Calculated properties

Compound	Space group	Case	Method	Interfacial adhesion work W_adh with MgO(001) (relaxed and evaluated with an ML potential, without DFT relaxation) [J/m2]	Wetting ratio Wad/2γ with MgO(001) (ML potential at its own optimized geometry, not DFT-optimized)	Interface energy with MgO(001) (MLIP, on an MLIP-relaxed structure without DFT relaxation) [J/m2]
tetragonal TiV2N	No. 129	partner: MgO(001), face: (0 0 1)	a learned potential, on a structure that it relaxed and DFT didn't	2.34	0.53	1.05